Simulation summary

[DFT (PBEsol)] monoclinic copper(I) dichromate (C2/m): ΔHf = -1.4 eV atom⁻¹